[LAK on r2SCAN geometries] glassy InGaZnO4, O atom (bonded to 1 In, 1 Ga and 1 Zn; 3.24 Å from the defect) at interstitial H (charge -1; as a hydroxyl; nearest metals Zn at 2.5 Å, Ga at 2.6 Å, Ga at 2.6 Å, Zn at 2.7 Å and In at 3.0 Å) (remark: such values missed their lab check; a learned potential made the glass; it may ionize in a larger cell; metals trap two of the electrons, and in HSE06 such forms are almost never as stable as charge +1; includes a lasting rearrangement of the glass): ¹⁷O quadrupolar coupling constant C_Q = -3.19 MHz